Crystal  Space group  Method  Calculated band gap [eV]
MoAg6SiO8  I4_1/amd  HSE06 hybrid DFT  0.70